Compound; Case; Method; Remark; Result
polar orthorhombic (Pca21) ZrO2 with La on 6.25% of the cation sites and compensating vacancies on 1.56% of the O sites; (111) film at 0% biaxial strain, one quasi-random Zr30La2O63 cell, lowest unconstrained path found for polarization reversal in 32 formula units; DFT (PBEsol); not checked against measurements; ferroelectric switching energy barrier 26.5 meV per formula unit
polar orthorhombic (Pca21) Hf0.5Zr0.5O2 with Tm on 12.5% of the cation sites and compensating vacancies on 3.12% of the O sites; stress-free, one quasi-random Hf14Zr14Tm4O62 cell, lowest unconstrained path found for polarization reversal in 32 formula units; DFT (r2SCAN); not checked against measurements; ferroelectric switching energy barrier 36.8 meV per formula unit
polar orthorhombic (Pca21) HfO2 with Sn on 6.25% of the cation sites; (001) film at 0% biaxial strain, one quasi-random Hf30Sn2O64 cell, uniform polarization reversal with oxygen crossing the cation planes, through Pbcm; DFT (LDA); not checked against measurements; "ferroelectric switching energy barrier 166.1 meV per formula unit; reaction energy of polarization switching, E_final − E_initial, without dopant rearrangement 0.2 meV per formula unit; half of the polarisation reversal 2P_s along the c-axis 68.6 μC/cm2"
polar orthorhombic (Pca21) Hf0.5Zr0.5O2 with Ba on 3.12% of the cation sites and compensating vacancies on 1.56% of the O sites; (001) film at -1% biaxial strain, one quasi-random Zr16Hf15BaO63 cell, uniform polarization reversal with the polar and spacer layers swapping roles; DFT (LDA); not checked against measurements; "ferroelectric switching energy barrier 67.9 meV per formula unit; reaction energy of polarization switching, E_final − E_initial, without dopant rearrangement 34.0 meV per formula unit; half of the polarisation reversal 2P_s along the c-axis 54.4 μC/cm2"
wurtzite AlN co-doped with Sr (8.33% of cation sites) and Ge (8.33% of cation sites); stress-free, one quasi-random Al40Sr4Ge4N48 cell, lowest unconstrained path found for polarization reversal in 48 formula units; DFT (PBEsol); not checked against measurements; ferroelectric switching energy barrier 77.8 meV per formula unit
polar orthorhombic (Pca21) Hf0.75Zr0.25O2 with Ga on 6.25% of the cation sites and compensating vacancies on 1.56% of the O sites; stress-free, one quasi-random Hf23Zr7Ga2O63 cell, uniform polarization reversal with the polar and spacer layers swapping roles; DFT (r2SCAN); "not checked against measurements; another path to the same state is lower"; ferroelectric switching energy barrier 58.2 meV per formula unit
gadolinium-doped wurtzite GaN (33.3% of cation sites); (0001) film at -3% biaxial strain, one quasi-random Ga32Gd16N48 cell, lowest unconstrained path found for polarization reversal in 48 formula units; HSE06 on r2SCAN+rVV10 geometries; not checked against measurements; ferroelectric switching energy barrier 30.6 meV per formula unit
polar orthorhombic (Pca21) Hf0.5Zr0.5O2 with Sr on 6.25% of the cation sites and compensating vacancies on 3.12% of the O sites; (111) film at -2% biaxial strain, one quasi-random Hf15Zr15Sr2O62 cell, uniform polarization reversal with oxygen crossing the cation planes, through Pbcm; HSE06 on r2SCAN+rVV10 geometries; not checked against measurements; ferroelectric switching energy barrier 141.9 meV per formula unit
polar orthorhombic (Pca21) HfO2 with In on 6.25% of the cation sites and compensating vacancies on 1.56% of the O sites; (111) film at +2% biaxial strain, one quasi-random Hf30In2O63 cell, uniform polarization reversal through the tetragonal structure; DFT (r2SCAN); "not checked against measurements; the tetragonal structure is distorted"; "ferroelectric switching energy barrier 48.3 meV per formula unit; reaction energy of polarization switching, E_final − E_initial, without dopant rearrangement -6.6 meV per formula unit; half of the polarisation reversal 2P_s along the c-axis 43.3 μC/cm2"
polar orthorhombic Hf0.5Zr0.5O2 (space group Pca2_1) with 3.12% of the cations replaced by Sc and 3.12% by P; stress-free, one quasi-random Hf15Zr15ScPO64 cell, uniform polarization reversal through the tetragonal structure; r2SCAN+rVV10; "not checked against measurements; the tetragonal structure is distorted"; "ferroelectric switching energy barrier 52.4 meV per formula unit; reaction energy of polarization switching, E_final − E_initial, without dopant rearrangement 0.3 meV per formula unit; half of the polarisation reversal 2P_s along the c-axis 47.9 μC/cm2"
ZrO2:Ti (Pca2₁, Ti on 12.5% of cation sites); (001) film at +2% biaxial strain, one quasi-random Zr28Ti4O64 cell, uniform polarization reversal with oxygen crossing the cation planes, through Pbcm; HSE06 on r2SCAN+rVV10 geometries; not checked against measurements; ferroelectric switching energy barrier 192.1 meV per formula unit
polar orthorhombic (Pca21) HfO2 with Gd on 12.5% of the cation sites and compensating vacancies on 3.12% of the O sites; (001) film at 0% biaxial strain, one quasi-random Hf28Gd4O62 cell, uniform polarization reversal with oxygen crossing the cation planes, through Pbcm; DFT (LDA); not checked against measurements; "ferroelectric switching energy barrier 176.8 meV per formula unit; reaction energy of polarization switching, E_final − E_initial, without dopant rearrangement 24.5 meV per formula unit; half of the polarisation reversal 2P_s along the c-axis 70.2 μC/cm2"